{"formula": "Sc3FeO", "sg": "Pm-3m", "xc": "DFT (r2SCAN)", "net moment [μB/atom]": 0.23}
{"formula": "LaAlSeS", "sg": "Pm", "case": "-1.6% biaxial strain in the (001) plane", "xc": "DFT-PBEsol", "energy relative to the unstrained cell [meV/atom]": 4.807, "mean in-plane stress, positive in tension [GPa]": -2.126}
{"formula": "Cd2ZnBeS4", "sg": "P-42m, no. 111", "xc": "PBEsol+D3(BJ)", "mean electron mass [m_e]": 0.20}
{"formula": "FeV", "sg": "Pm-3m", "case": "-3% biaxial strain in the (001) plane", "xc": "r2SCAN+SOC", "remark": "doubtful", "density of states within about 0.2 eV of the Fermi level [states/eV per atom]": 0.909, "largest spin moment on one atom [μB]": 2.173, "largest orbital moment on one atom, in size [μB]": 0.037, "measured": "unstrained FeV (Pm-3m): ordered moment 0.9 μB (for Fe, ordered alloy, sublattice average, slight atomic disorder, neutron diffraction)"}
{"formula": "ordered Hg0.25Cd0.75Te", "sg": "I-42m, no. 121", "xc": "MS1", "volume [Å³/atom]": 35.0}
{"formula": "A15 V3Ge", "sg": "Pm-3n, no. 223", "xc": "GAM", "remark": "without LO-TO splitting", "top optical phonon [cm-1]": 293}
{"formula": "GaCuPdIr", "sg": "F-43m, no. 216", "case": "ε_biax = +1% in the (001) plane", "xc": "hybrid DFT (HSE06)", "density of states within about 0.2 eV of the Fermi level [states/eV per atom]": 0.248, "mean Fermi velocity [10⁵ m/s]": 7.687, "energy relative to the unstrained cell [meV/atom]": 1.768, "mean in-plane stress, positive in tension [GPa]": 2.201}
{"formula": "CaAl2B2O7", "sg": "R32", "case": "at 4 GPa", "xc": "DFT (r2SCAN)", "change in volume [%]": -3.412}
{"formula": "ZnPtAgMg", "sg": "F-43m, no. 216", "xc": "N12-SX", "theoretical band gap [eV]": 0.00}
{"formula": "V3S3SeTe2", "sg": "Cm, no. 8", "xc": "PBEsol+DMFT", "largest lasting moment of a d shell in the paramagnet [μB]": 0.578, "largest instantaneous moment of a d shell [μB]": 1.894, "mass enhancement of the quasiparticles": 1.551}
{"formula": "VHfGe4", "sg": "C2/m, no. 12", "xc": "DFT (r2SCAN)", "mean distance from the V site to its 10 nearest neighbours [Å]": 2.707}
{"formula": "In4PBi2Sb", "sg": "P-4m2, no. 115", "xc": "DFT (r2SCAN)", "volume [Å³/atom]": 34.2}
{"formula": "RuN2", "sg": "Pnnm, no. 58", "xc": "hybrid DFT (HSE06)", "volume [Å³/atom]": 8.8}
{"formula": "CaMgRh2C2", "sg": "Fmmm", "xc": "DFT (r2SCAN)", "density of states within about 0.4 eV of the Fermi level [states/eV per atom]": 0.344}
{"formula": "Cd3Hg4Se2Te5", "sg": "R3m, no. 160", "xc": "DFT (r2SCAN)", "theoretical band gap [eV]": 0.00}
{"formula": "ZnCdSSe", "sg": "Pmm2, no. 25", "case": "+2.4% (001) biaxial strain, out-of-plane dimension fixed", "xc": "DFT (r2SCAN)", "mean distance to the nearest neighbour [Å]": 2.477, "shortest distance from Se to its first shell of neighbours [Å]": 2.497, "longest distance from Se to its first shell of neighbours [Å]": 2.665}